DFT (LDA) predicts that Ti₂CoIrAs₂ (P-4m2, No. 115) has a mixing energy relative to TiIrAs and TiCoAs in the F-43m structure of 24.51 meV per atom.